Calculated properties

r2SCAN+rVV10 gives wurtzite GaN with Be on 18.8% of the cation sites and compensating vacancies on 6.25% of the N sites (σ = 0, single SQS configuration, Ga39Be9N45) (remark: not checked against measurements) a lattice constant a of 3.139 Å and a c lattice parameter of 5.099 Å.
LDA predicts that Zr-doped CaTiO3 perovskite (6 Zr replacing Ti per 8 f.u.) (single stress-free SQS cell, P21, axes apc ≤ bpc ≤ cpc) (remark: not checked against measurements) has an a of 3.909 Å, a b-axis length of 3.909 Å, a unit cell parameter c of 3.922 Å, a volume per f.u. of 59.89 Å^3, an average M–X–M angle between connected octahedra of 145.7 deg and a largest absolute difference between a cell angle and 90° of 2.0 deg.